formula	space group	system	functional	remark	calculated bandgap [eV]
BSe	-	sheet, two layers, parallel, Se over B	r²SCAN+rVV10	-	2.57
KNaYb2Se4	P-6m2, No. 187	1 + 1 superlattice	HSE06	doubtful: two programs disagree under PBEsol; 4f levels left out	2.81